First-principles data

crystal  case  theory  remark  result
amorphous In-Zn oxide (In:Zn = 1:3)  O atom (bonded to 2 In and 1 Zn; 3.97 Å from the defect) at an O vacancy with one H 2.2 Å away (charge -1; as H on metal; the missing O was bonded to 1 In and 3 Zn; the metals nearest to the vacant site are Zn at 1.6 Å, In at 1.9 Å, Zn at 2.1 Å, Zn at 2.2 Å and Zn at 3.2 Å)  HSE06 on r2SCAN geometries  such values missed their lab check; a learned potential made the glass; the structure isn't a minimum in HSE06; it may ionize in a larger cell; metals trap two of the electrons, and in HSE06 such forms are almost never as stable as charge +1; the sign means little, as η is near 1  ¹⁷O QCC (C_Q) 4.09 MHz
wurtzite AlN with Ca on 8.33% of the cation sites and Zr on 8.33% of the cation sites  (0001) film at +1% biaxial strain, one quasi-random Al40Ca4Zr4N48 cell, uniform polarization reversal through the layered hexagonal structure  r2SCAN+rVV10  this method missed its lab check; real films switch at far lower fields  intrinsic coercive field from the maximum slope of the switching path, forward 27.3 MV/cm; backward-switching intrinsic Ec, from the steepest gradient of the energy–polarization path 26.2 MV/cm